First-principles data

HfCl$_4$ on amorphous Si$_2$N$_2$O with 1.7 NH$_2$/nm², 3.4 OH/nm² and 3.4 NH/nm², coverage 0.85 per nm², intact by r2SCAN+rVV10 (remark: not checked against measurements; one small patch, and a learned potential made the glass; the surface is metastable, as it has a lower form) -> adsorption energy (negative if bound) -1.81 eV